{"formula": "Y2NiAs2", "sg": "P63/mmc", "xc": "r2SCAN+rVV10", "formation energy per atom [eV per atom]": -1.4}
{"formula": "ordered Ba0.5Ca0.5Zn2O3", "sg": "C2/m", "xc": "rigid-ion Morse (force field)", "compression modulus [GPa]": 123}
{"formula": "CaTiNbIr2", "sg": "I-4m2", "case": "Hf-on-Ca substitution (Hf_{Ca}), 1/5 substitution", "xc": "r2SCAN", "D(E) averaged from about 0.4 eV below to about 0.4 eV above EF [states/eV per atom]": 0.615}
{"formula": "As4S3O", "sg": "P1", "xc": "HSE06+D3(BJ)", "formation energy per atom [eV per atom]": -0.2}